1. a (111) superlattice of perovskite BaTiO3 and BaSnO3, 1 and 1 cation planes in turn, stress-free: r2SCAN+rVV10 (remark: not checked against measurements) energy with respect to 0.5 BaTiO3 + 0.5 BaSnO3 in their perovskite phases -24.0 meV per formula unit